Simulation summary

- CaMg5As4 (P-3m1), evaluated at temperature T = 600 K: r2SCAN meta-GGA phonon thermal conductivity in the a direction inside one 100 nm grain 1.0 W/m·K, b-axis lattice thermal conductivity of a single 100 nm grain 1.0 W/m·K, single-grain lattice thermal conductivity κ_l (c axis, 100 nm grain) 0.94 W/m·K
- SrGeN2 (C2/c), evaluated at temperature T = 300 K: r2SCAN meta-GGA phonon thermal conductivity in the a direction inside one 100 nm grain 3.2 W/m·K, b-axis lattice thermal conductivity of a single 100 nm grain 3.2 W/m·K, single-grain lattice thermal conductivity κ_l (c axis, 100 nm grain) 1.7 W/m·K
- AgCrZrS4 (Imma), at 600 K: r2SCAN meta-GGA phonon thermal conductivity in the a direction inside one 100 nm grain 1.1 W/m·K, b-axis lattice thermal conductivity of a single 100 nm grain 1.2 W/m·K, single-grain lattice thermal conductivity κ_l (c axis, 100 nm grain) 0.71 W/m·K
- RbLuS2 (R-3m), evaluated at temperature T = 600 K: r2SCAN+rVV10 phonon thermal conductivity in the a direction inside one 100 nm grain 2.2 W/m·K, b-axis lattice thermal conductivity of a single 100 nm grain 2.2 W/m·K, single-grain lattice thermal conductivity κ_l (c axis, 100 nm grain) 1.2 W/m·K
- VSb3Se8 (R-3m), evaluated at temperature T = 600 K: r2SCAN+rVV10 (remark: metallic, and in good metals electrons carry most of the heat; the lattice part leaves out scattering by electrons, so may be too high) phonon thermal conductivity in the a direction inside one 100 nm grain 3.0 W/m·K, b-axis lattice thermal conductivity of a single 100 nm grain 3.0 W/m·K, single-grain lattice thermal conductivity κ_l (c axis, 100 nm grain) 0.45 W/m·K
- EuTiO3Cl (C2/m), evaluated at temperature T = 600 K: r2SCAN meta-GGA phonon thermal conductivity in the a direction inside one 100 nm grain 1.8 W/m·K, b-axis lattice thermal conductivity of a single 100 nm grain 2.7 W/m·K, single-grain lattice thermal conductivity κ_l (c axis, 100 nm grain) 1.0 W/m·K
- InAlTeO6 (P-31c), evaluated at temperature T = 600 K: r2SCAN meta-GGA phonon thermal conductivity in the a direction inside one 100 nm grain 5.3 W/m·K, b-axis lattice thermal conductivity of a single 100 nm grain 5.3 W/m·K, single-grain lattice thermal conductivity κ_l (c axis, 100 nm grain) 4.7 W/m·K
- BaSn2S5 (Pccn), evaluated at temperature T = 300 K: r2SCAN+rVV10 phonon thermal conductivity in the a direction inside one 100 nm grain 2.0 W/m·K, b-axis lattice thermal conductivity of a single 100 nm grain 1.1 W/m·K, single-grain lattice thermal conductivity κ_l (c axis, 100 nm grain) 0.62 W/m·K